DFT results

tetragonal zirconia, -2.4% isotropic strain within the (110) plane | MACE-MPA-0 (machine-learned potential) | energy difference ΔE with respect to the unstrained lattice 17.71 meV/atom | average in-plane stress (tensile positive) -10.67 GPa
rhombohedral intermetallic CoCu in R-3m | PBE | density of states N(E) averaged over approximately EF ± 0.2 eV 0.935 states/eV per atom | mean Fermi velocity ⟨vF⟩ 3.524 10⁵ m/s | spin polarization near the Fermi level -64.34 % | highest spin moment of any atom 1.604 μ_B